First-principles data

| Compound | Symmetry | Theory | Remark | ΔE_mix vs. F4̄3m CdO and F4̄3m MgO [meV atom⁻¹] |
|---|---|---|---|---|
| CdMgO₂ | #115 | PW91 | doubtful: it includes the strain energy of another functional's geometry | 4.279 |